Computed values

Crystal, Case, Method, Remark, Standard Gibbs energy change at 25 °C [kJ/mol]
"aqueous conversion of [Zr(CHO2)(OH)3(H2O)2] (distorted octahedral, singlet, ligand bound by 1 carboxyl O) to [Zr(CHO2)(OH)3(H2O)3] (pentagonal bipyramidal, singlet, ligand bound by 1 carboxyl O)", "balanced by liquid water; ligand, in any protonation state: formate", ωB97M-V/SMD//B3LYP-D4 with no outer waters, not checked against measurements, 30.9
"aqueous conversion of [Co(C2H7NO)(H2O)4]³⁺ (octahedral, singlet, ligand bound by 1 alcohol OH and 1 amine N, protonated at coordinated alcohol O) to [Co(C2H7NO)(H2O)5]³⁺ (octahedral, singlet, ligand bound by 1 amine N, protonated at alcohol O)", "balanced by liquid water; ligand, in any protonation state: ethanolamine", PBE0-D3(BJ)/SMD//B3LYP-D4 with no outer waters, not checked against measurements, 18.4
"aqueous conversion of [In(C2H2O2S)(H2O)4]⁺ (distorted octahedral, singlet, ligand bound by 1 carboxyl O and 1 thiol S) to [In(C2H2O2S)(H2O)5]⁺ (pentagonal bipyramidal, singlet, ligand bound by 1 carboxyl O and 1 thiol S)", "balanced by liquid water; ligand, in any protonation state: thioglycolate", LC-ωPBE-D3(BJ)/SMD//B3LYP-D4 with no outer waters, not checked against measurements, 27.9
"the aqueous conversion of [Ni(C2H3O2)2(H2O)3] (distorted octahedral, triplet, ligand bound by 3 carboxyl O) to [Ni(C2H3O2)2(H2O)4] (octahedral, triplet, ligand bound by 2 carboxyl O)", "balanced by liquid water; ligand, in any protonation state: acetate", r2SCAN-D4/SMD//B3LYP-D4 with no outer waters, not checked against measurements, -0.7
"aqueous conversion of [CoCl4(H2O)2]⁻ (octahedral, singlet) to [CoCl4(H2O)]⁻ (trigonal bipyramidal, quintet)", balancing H2O in the liquid state, LC-ωPBE-D3(BJ)/SMD//B3LYP-D4 with no outer waters, "not checked against measurements; a closed shell was kept, though an open one is lower; a structure keeps a stray imaginary mode", -4.9
"aqueous conversion of [Sn(C3H4N2)(H2O)3]²⁺ (distorted seesaw, singlet, ligand bound by 1 ring N, protonated at ring N) to [Sn(C3H4N2)(H2O)5]²⁺ (pentagonal pyramidal, singlet, ligand bound by 1 ring N, protonated at ring N)", "balanced by liquid water; ligand, in any protonation state: imidazole", LC-ωPBE-D3(BJ)/SMD//B3LYP-D4 with no outer waters, not checked against measurements, 23.6
"aqueous conversion of [Ca(H2O)9]²⁺ (tricapped trigonal prismatic, singlet) to [Ca(H2O)7]²⁺ (pentagonal bipyramidal, singlet)", balancing H2O in the liquid state, r2SCAN-D4/SMD//B3LYP-D4 with no outer waters, not checked against measurements, -13.0
"aqueous conversion of [Ru(OH)3(H2O)3]⁺ (octahedral, triplet) to [Ru(OH)3(H2O)3]⁺ (octahedral, singlet)", -, LC-ωPBE-D3(BJ)/SMD//B3LYP-D4 with no outer waters, not checked against measurements, 20.7
"aqueous conversion of [Ce(SO4)(H2O)7]⁺ (dodecahedral, doublet, ligand bound by 1 sulfuryl O) to [Ce(SO4)(H2O)7]⁺ (capped square antiprismatic, doublet, ligand bound by 2 sulfuryl O)", "ligand, in any protonation state: sulfate", r2SCAN-D4/SMD//B3LYP-D4 with no outer waters, "not checked against measurements; Ce's f orbital was held fixed, which can move it by several kJ/mol", 2.2
"aqueous conversion of [In(C6H5N3)(H2O)5]³⁺ (octahedral, singlet, ligand bound by 1 ring N, protonated at ring N) to [In(C6H5N3)(H2O)7]³⁺ (square antiprismatic, singlet, ligand bound by 1 ring N, protonated at ring N)", "balanced by liquid water; ligand, in any protonation state: benzotriazole", r2SCAN-D4/SMD//B3LYP-D4 with no outer waters, not checked against measurements, 27.7
"the aqueous conversion of [Hf(C4H3O6)(OH)2(H2O)]⁻ (distorted octahedral, singlet, ligand bound by 1 alcohol O and 2 carboxyl O, protonated at alcohol O) to [Hf(C4H3O6)(OH)2(H2O)2]⁻ (pentagonal bipyramidal, singlet, ligand bound by 1 alcohol O and 2 carboxyl O, protonated at alcohol O)", "balanced by liquid water; ligand, in any protonation state: L-tartrate", LC-ωPBE-D3(BJ)/SMD//B3LYP-D4 with no outer waters, not checked against measurements, 16.4
"aqueous conversion of [Fe(NH3)3(OH)(H2O)2]²⁺ (octahedral, sextet) to [Fe(NH3)3(OH)(H2O)]²⁺ (trigonal bipyramidal, sextet)", balancing H2O in the liquid state, ωB97M-V/SMD//B3LYP-D4 with no outer waters, not checked against measurements, 16.6